Simulation summary

compound & space group & case & functional & result \\
\hline
L21 InCu2Er & - & (1 1 0)-oriented surface, 4.6 Å thin film & r²SCAN & near-Fermi-level density of states (DOS, window half-width ≈ 0.2 eV) 1.089 states/eV per atom; spin polarisation near the Fermi level -56.91 %; largest local spin magnetic moment μ$_{spin}$ 2.633 Bohr magnetons \\
Ti3VTe8 & R-3m & - & r2SCAN+D3(BJ) & near-Fermi-level density of states (DOS, window half-width ≈ 0.4 eV) 0.479 states/eV per atom; spin polarisation near the Fermi level 35.87 %; largest local spin magnetic moment μ$_{spin}$ 1.784 Bohr magnetons \\